Simulation summary

compound; space group; system; functional; theoretical band gap [eV]
tetragonal Ni8CAs; P4/mmm, tetragonal; -; DFT-r2SCAN; 0.00
orthorhombic PbZrO3; Amm2, orthorhombic; (001) biaxial strain, ε = -1%; HSE06@PBE; 3.73
tetragonal BaCuNiAs2; I-4m2, tetragonal; -; DFT-PBEsol; 0.00
orthorhombic Mg6SeTe5; Cmmm, orthorhombic; -; DFT (LDA); 0.29
tetragonal Ba2PbSn3O9; P4/mmm, tetragonal; -; DFT-r2SCAN; 1.78
monoclinic ordered GaP0.375As0.625; P2, monoclinic; -1.5% axial strain in the [100] direction; DFT-PBEsol; 0.89
Al4Se3S; P3m1; -; PBE+rVV10L; 1.10
rhombohedral Li4In2GaAs; R-3m, rhombohedral; +1.6% axial strain in the [11-20] direction; DFT-PBE; 0.00
W2MoO9; Cmmm; +2% biaxial strain in the (010) plane; HSE06@PBE; 1.80
tetragonal ordered Al0.2Sc0.8N; I4/m, tetragonal; -; HSE03; 1.11
trigonal PtFe5; P-3m1, trigonal; -; DFT-PBE; 0.00
monoclinic PtNi3Ge2Si2; Pm, monoclinic; +1% axial strain in the [001] direction; DFT-PBE; 0.00